Simulation summary

When Al replacing Ga in YTi2Ga4 (I4/mmm, tetragonal) (on 1 of 16 sublattice sites) is calculated with LDA, the substitutional energy is 0.27 eV. We ran PBE0@PBE on a 2D form of Bi2Sb2SeTe5 and found that its CBM depth below vacuum is 4.10 eV. When a Pt3NiSi4(010) slab (P2_1/m, monoclinic) (7.1 Å thick film) is calculated with r2SCAN+rVV10, the work function Φ is 4.83 eV. We ran GGA-PBEsol on a (111) film of CoSi2 (about 12 Å thick, with Ti for the outermost Si) and found that its work function Φ is 3.02 eV.